DFT results

Within DFT (LDA), Ca3Pt7Si4 (calcium platinum silicide) (#12) (compare: mixture) is found to have a volume in the local-density approximation of 16.20 Å^3/atom and an energy of formation ΔEf (DFT-LDA) of -1.005 eV per atom.